r2SCAN gives Ni3CuAl2 (P4/mmm) a mass per unit volume of 7.112 g/cc, a nearest-neighbor distance averaged over all atoms of 2.447 Å, a unit-cell parameter a of 2.901 Å, a c-axis lattice parameter of 8.148 Å and an average distance from the Ni site to the atoms in its nearest-neighbour shell of 2.537 Å.
r2SCAN gives HfTiN$_{2}$O (I4mm) a mass per unit volume of 5.737 g/cc, a nearest-neighbor distance averaged over all atoms of 1.927 Å, a unit-cell parameter a of 3.881 Å, a c-axis lattice parameter of 10.39 Å and an average Ti-site bond length (5 nearest neighbors) of 1.997 Å.
r2SCAN gives Cu2SnTe3 (Imm2) an atomic volume of 29 Å³/atom.
PBEsol gives Al4PAs2Sb (I-42m) (+2% uniaxial strain along [100]) (remark: without LO-TO splitting) a highest phonon wavenumber at q = 0 (without LO–TO splitting) of 403 1/cm.
OFR2 gives BeZnS$_{2}$ (P$\bar{4}$m2) an atomic volume of 17 Å³/atom.
MACE-MPA-0+D3(BJ) (machine-learned potential) gives TiSnS$_{4}$ (P$\bar{3}$m1) ((0001) biaxial strain, ε = +2.25%) an atomic volume of 21 Å³/atom.
EAM (force field) predicts that Ta$_{2}$Mo$_{3}$Ni (R$\bar{3}$m) (remark: doubtful: it relaxed to a cell whose proportions differ from the given one's by over 8%) has a bulk modulus K of 192 GPa.
PBEsol gives Y$_{4}$AgCd (P4/mmm) a ΔE$_{f}$ of -0.2 eV/atom.
r2SCAN+SOC predicts that Nb$_{2}$PtAl$_{3}$ (P3m1) has an electronic DOS in a window of about ±0.2 eV centered on the Fermi energy of 0.682 states/eV per atom.
MS2 gives ZrNb (Pm$\bar{3}$m) an electronic DOS in a window of about ±0.2 eV centered on the Fermi energy of 1.925 states/eV per atom and a mean carrier speed at the Fermi energy of 4.173 10⁵ m/s.
N12 gives Ba$_{5}$Sb$_{2}$OTe (P4/mmm) (remark: without LO-TO splitting) a highest phonon wavenumber at q = 0 (without LO–TO splitting) of 215 1/cm.
LDA predicts that GeSbTe$_{3}$ (R3m) (uniaxially strained by -2.4% along [1$\bar{1}$00], zero transverse strain) has an electronic DOS in a window of about ±0.2 eV centered on the Fermi energy of 0.497 states/eV per atom, an energy relative to the unstrained structure of 3.810 meV/atom and a uniaxial stress σ (positive in tension) of -1.840 GPa.